DFT results

DFT (PBEsol) predicts that Cs$_{2}$SnZn$_{2}$Te$_{4}$(0 1 0) (C2/m) (t$_{film}$ = 6.7 Å) has an electron affinity of 1.78 eV.

DFT (r2SCAN) gives a two-dimensional crystal of PdP$_{2}$S$_{6}$ (C2) (layer count 3) an electron affinity of 5.52 eV.

rVV10 predicts that Zr substituting for Ta in TaCoSi (F-43m) (1 in 8) has a substitution energy E$_{sub}$ of 0.20 eV.

DFT (PBEsol) predicts that MgYPt$_{2}$Si$_{2}$ (P$\bar{3}$m1) has an enthalpy of formation of -0.98 eV atom⁻¹.

hybrid DFT (HSE06) predicts that Cl on the O site (ClO) (site 1 of 3) in YGaO$_{3}$ (C2/c) (1 out of 24) has a computed largest energy gap near the Fermi level of 3.064 eV, a computed HOMO-LUMO gap of 1.193 eV, a total magnetization of the cell of 1 Bohr magnetons and a largest atomic spin magnetic moment of 0.072 Bohr magnetons.

DFT (PBEsol) gives Ca2Pt3ZnSi4 (P-4m2) a DOS near E$_{F}$ (about ±0.4 eV) of 0.382 states/eV per atom.

hybrid DFT (HSE06) gives CaRhNiSi$_{2}$(1 0 0) (I$\bar{4}$m2) (t$_{film}$ = 4.0 Å) a DOS near E$_{F}$ (about ±0.2 eV) of 0.390 states/eV per atom.

DFT (r2SCAN) gives a neutral Pt-on-Sb antisite (next to 2 Ni, 1 Pt and 1 Sb) in PtNiSb4 (P2/m) (24-atom cell) a DOS near E$_{F}$ (about ±0.4 eV) of 0.361 states/eV per atom.

DFT (r2SCAN) gives Re on the W site (ReW) in WTi$_{3}$C$_{4}$ (I4/mmm) (1 out of 4) a substitution energy E$_{sub}$ of 0.92 eV.

rev-vdW-DF2 predicts that La4Pd2Ag5 (P-1) has a DOS near E$_{F}$ (about ±0.4 eV) of 0.678 states/eV per atom.

optB88-vdW gives a film, in (110) orientation, of BaGa$_{2}$Al$_{4}$ (ca. 9 Å thick, in the ordered crystal's own setting, outermost Ga sites occupied by Si) a work function of 4.14 eV.

DFT (r2SCAN) predicts that Zr on the W site (ZrW) (site 1 of 3) in W$_{5}$Mo$_{2}$C$_{7}$ (P$\bar{6}$m2) (with 6.67% zirconium) has a length of lattice vector a of 2.929 Å, a c lattice constant of 19.89 Å, a mean dopant–neighbour distance over the 6 closest atoms of 2.293 Å and a change in average atomic volume of 1.135 %.

TM predicts that Au on the Ni site (AuNi) (12-fold site) in LaNi$_{6}$Cu$_{6}$ (C2/m) (1 out of 12) has a DOS near E$_{F}$ (about ±0.4 eV) of 0.777 states/eV per atom.

optB88-vdW gives PdPt$_{11}$Te$_{6}$ (Cm) (dopant pair: middle) a DOS near E$_{F}$ (about ±0.4 eV) of 0.465 states/eV per atom.

DFT (PBEsol) predicts that Hf on the Ti site (HfTi) (site 3 of 3) in Ti$_{5}$RhPd$_{4}$ (P4/mmm) (1 out of 20) has a DOS near E$_{F}$ (about ±0.4 eV) of 1.147 states/eV per atom.

DFT (r2SCAN) gives a neutral Sr interstitial in SrRhCoO6 (P312) (27-atom cell) (remark: doubtful: the average over energy may be far from the value at the Fermi level itself, and can even change the other way) a DOS near E$_{F}$ (about ±0.4 eV) of 0.538 states/eV per atom and a spin polarisation in the vicinity of the Fermi level of -32.55 %.